Simulation summary

Formula	Symmetry	Theory	Wire-grid extinction ratio at 193 nm [dB]	Wire-grid transmittance at 193 nm [%]
Ag$_2$NbO$_6$Sb	R$\bar{3}$	Meep, on r2SCAN with the gap of HSE06	37.6	24